H2OF3 (space group C2) was studied in BSE on r2SCAN, where its O K-edge linear dichroism equals 10.995 Mb and its BSE core-exciton binding energy of the first O K-edge peak equals 7.8 eV.